Calculated properties

LiMgAs (P4/nmm, No. 129), (100) facet, 11.8 Å thin film
functional: DFT (r2SCAN)
E_vac − E_CBM: 3.60 eV